Computed values

Ag1 Ca1 Zn1 [No. 46] by r²SCAN → spectral extent of optical hyperbolicity 0.00 eV, average interband ε₂ between 800 and 2500 nm 42
AgOs(PO4)2 [C2/m] by r2SCAN shifted to the HSE06 gap → RI (long-wavelength limit) 2.21, electronic contribution to the dielectric constant 4.88, n(589 nm) 1.97, birefringence Δn at long wavelengths 0.294, Δn(589 nm) 1.452, photon energy hν at the 1 per micron onset of direct absorption 1.61 eV
Eu1 O6 Sb1 Sn1 [No. 149] by r2SCAN shifted to the HSE06 gap → RI (long-wavelength limit) 1.87, electronic contribution to the dielectric constant 3.49, n(589 nm) 1.91, birefringence Δn at long wavelengths 0.029, Δn(589 nm) 0.031, Abbe number V_d 21
As1 La4 S3 [No. 221] by r2SCAN+rVV10 → plasma frequency ω_p 4.74 eV, root-mean-square Fermi velocity 7.12 ×10⁵ m/s, ρ_0 × λ 15.8 ×10⁻¹⁶ Ω m²
H4 I4 In1 N1 [No. 88] by r2SCAN+rVV10 → zz component of the N electric-field-gradient tensor in its principal axis system 0.069 ×10²¹ V/m², asymmetry parameter of the electric field gradient at N 0.00, N quadrupolar coupling constant C_Q (absolute value) 0.034 MHz, max. NQR freq. (N) 0.026 MHz, zz component of the H electric-field-gradient tensor in its principal axis system 3.05 ×10²¹ V/m², asymmetry parameter of the electric field gradient at H 0.01
SrBiSe3 [C2/m] by r2SCAN+rVV10 → m_h* along b 0.16 m_e, m_h* (7° from c*) 0.56 m_e, m_h* (7° from a) 2.7 m_e
Fe2 O8 P2 Sr1 [No. 14] by HSE → theoretical band gap 4.02 eV
B2 F1 O4 Sb1 [No. 145] by r²SCAN → band gap pressure coefficient 12.8 meV/GPa, theoretical band gap volume deformation potential -0.98 eV, theoretical V(∂E_g^dir/∂V) -0.98 eV, bulk modulus of elasticity 76.5 GPa
C19H17ClO [P21] by HSE → theoretical min. direct gap 4.12 eV, theoretical band gap including spin-orbit coupling 4.12 eV
RbPa(BO3)2 [C2/c] by r²SCAN → m_h* (6° from a) 2.4 m_e, m_h* along b 3.8 m_e, m_h* (6° from c*) 20 m_e
Pt2ZnAl [P4/mmm] by r²SCAN → color coordinate L* 76, a* value 8, CIE b* 6, CIELAB chroma 10
Co1 Ir1 Pd1 [No. 59] by r²SCAN → g(E_F) 0.91 per eV per atom
Cl6 Na2 Tl1 Y1 [No. 148] by r2SCAN+rVV10 shifted to the HSE06 gap → RI (long-wavelength limit) 1.72, electronic contribution to the dielectric constant 2.94, n(589 nm) 1.75, birefringence Δn at long wavelengths 0.004, Δn(589 nm) 0.005, Abbe number V_d 31
Ba4La2Cu6O13 [Fmmm] by r2SCAN+U → Ba 5p electron count per atom (filled states) 5.9, DOS-weighted average of E − E_VBM over occupied Ba 5p states -11.00 eV, La 5d electron count per atom (filled states) 1.2, DOS-weighted average of E − E_VBM over occupied La 5d states -2.90 eV, La 4f electron count per atom (filled states) 0.3, DOS-weighted average of E − E_VBM over occupied La 4f states -1.67 eV
Ce3 K3 Se8 Th1 [No. 166] by r2SCAN+rVV10 shifted to the HSE06 gap → n_⊥c (λ = 589 nm) 2.19, refractive index for 589 nm light polarised parallel to the c-axis 2.03
Hf2ON2 [P1] by r²SCAN → electron DOS mass m_de 0.72 m_e, N_C (300 K) 1.5e+19 cm^-3, energy separation to the next conduction band 0.59 eV, effective mass of a hole (m*_h) 2.3 m_e, density-of-states mass m_d* for holes 4.3 m_e, effective DOS N_v (T = 300 K) 2.2e+20 cm^-3
Sr2MgSn8 [P4/mmm] by r²SCAN → total DOS at the Fermi energy calculated with SOC 0.56 per eV per atom
O12 Po1 Tl6 [No. 148] by r²SCAN → mean net atomic charge of Tl from Bader analysis 1.66 e, mean net atomic charge of Po from Bader analysis 2.98 e, mean net atomic charge of O from Bader analysis -1.08 e
Co2 Pt1 [No. 139] by r²SCAN → average QTAIM atomic volume of Co 10.5 Å³, average QTAIM atomic volume of Pt 16.3 Å³
copper chromium diselenide (CuCrSe₂) [No. 160] by r2SCAN shifted to the HSE06 gap → theoretical E_onset − E_g 0.75 eV, photon energy hν at the 10 per micron onset of direct absorption 1.81 eV, absorption coefficient at 589 nm from direct transitions 20 per μm, ideal solar cell efficiency η (thickness L = 0.5 μm, direct absorption) 13.2 %
tantalum(IV) chloride (TaCl₄) [No. 12] by r2SCAN+rVV10 → Ta 5d electron count per atom (filled states) 3.5, Cl 3p electron count per atom (filled states) 5.3, DOS-weighted average of E − E_VBM over occupied Cl 3p states -3.40 eV
Hf6 Ir5 Mo1 [No. 65] by r²SCAN → volume 17.4 Å3/atom
platinous nitrate (Pt(NO₃)₂) [No. 14] by r2SCAN+rVV10 → B/G ratio 2.24, v_l 3.36 km s⁻¹, shear sound velocity 1.78 km s⁻¹, average speed of sound 1.98 km s⁻¹, T_D 259 K, amorphous limit of the lattice thermal conductivity 0.74 W m⁻¹ K⁻¹
Br6 Na1 Pu1 Y1 [No. 163] by r2SCAN+rVV10 shifted to the HSE06 gap → RI (long-wavelength limit) 2.04, electronic contribution to the dielectric constant 4.15, n(589 nm) 1.74, birefringence Δn at long wavelengths 0.266, Δn(589 nm) 0.063, photon energy hν at the 1 per micron onset of direct absorption 1.50 eV